According to PET-MAD-S 1.6 (machine-learned potential), rhombohedral ZrSn$_{2}$S$_{6}$ [R$\bar{3}$, rhombohedral] (remark: doubtful: it includes the strain energy of another functional's geometry) has a heat of formation of -0.9 eV atom⁻¹. According to rev-vdW-DF2, monoclinic Ag$_{2}$PbI$_{4}$ [C2/m, monoclinic] (remark: doubtful: it includes the strain energy of another functional's geometry) has a heat of formation of -0.6 eV atom⁻¹. According to HSE06, hexagonal Ti$_{2}$ZrC [P6$_{3}$/mmc, hexagonal] has a heat of formation of -0.5 eV atom⁻¹. At the HSE06 level, rhombohedral Tl$_{3}$VSeS$_{3}$ [R3m, rhombohedral] shows a heat of formation of -0.7 eV atom⁻¹. At the RPA@PBEsol level, rhombohedral CoAl$_{4}$ [R$\bar{3}$m, rhombohedral] (remark: doubtful: it includes the strain energy of another functional's geometry) shows a heat of formation of -0.1 eV atom⁻¹. Experiment gives CoAl4 (γ) a formation enthalpy of -161 kJ/mol, or -0.334 eV/atom. At the HSE06 level, hexagonal SrLi$_{2}$ [P6/mmm, hexagonal] shows a heat of formation of 0.0 eV atom⁻¹. According to PBEsol, orthorhombic Ta$_{5}$MoN$_{6}$ [Imm2, orthorhombic] has a heat of formation of -1.2 eV atom⁻¹. According to PBEsol, A15 Nb$_{3}$Pt [Pm$\bar{3}$n, cubic] has a heat of formation of -0.4 eV atom⁻¹. At the rev-vdW-DF2 level, monoclinic ordered Zr$_{0.5}$Ti$_{0.5}$Te$_{2}$Br$_{2}$ [C2, monoclinic] shows a heat of formation of -1.0 eV atom⁻¹. According to OFR2, Ti5Cr [P-1] has a heat of formation of 0.1 eV atom⁻¹. At the MACE-MPA-0 (machine-learned potential) level, triclinic WTa$_{2}$ [P$\bar{1}$, triclinic] shows a heat of formation of 0.0 eV atom⁻¹. At the LDA level, K2BaTa2O7 [I4/mmm] (remark: doubtful: it includes the strain energy of another functional's geometry) shows a heat of formation of -3.1 eV atom⁻¹. According to rSCAN, cubic NbCoCu$_{4}$ [F$\bar{4}$3m, cubic] (remark: doubtful: it includes the strain energy of another functional's geometry) has a heat of formation of 0.1 eV atom⁻¹. At the HSE06 level, cubic ScPdCu$_{4}$ [F$\bar{4}$3m, cubic] shows a heat of formation of -0.4 eV atom⁻¹. According to PBEsol, tetragonal Sr$_{4}$PbO$_{5}$ [I4, tetragonal] has a heat of formation of -2.5 eV atom⁻¹. According to r2SCAN+SOC, orthorhombic WB$_{2}$ [Pmmn, orthorhombic] has a heat of formation of -0.3 eV atom⁻¹.